We ran DFT-LDA on the (110) surface of ScTiIrNi [F-43m] (6.6 Å film) and found that its work function Φ is 3.73 eV.